Computed values

Compound  Symmetry  Functional  Result
triclinic GaHI$_{4}$  P-1, #2  r2SCAN+rVV10  V$_{zz}$(Ga) -5.54 ×10²¹ V/m²; (V$_{xx}$ − V$_{yy}$)/V$_{zz}$ at the Ga site 0.83; magnitude of e²qQ/h at the Ga site 22.9 MHz; max. NQR freq. (Ga) 12.7 MHz; V$_{zz}$(H) 0.46 ×10²¹ V/m²; (V$_{xx}$ − V$_{yy}$)/V$_{zz}$ at the H site 0.06
trigonal NiSn$_{2}$F$_{6}$  P-3, #147  r2SCAN+U+rVV10  m$_{e}$* (∥ ab) 3.9 m_e; c-axis electron effective mass 8.0 m_e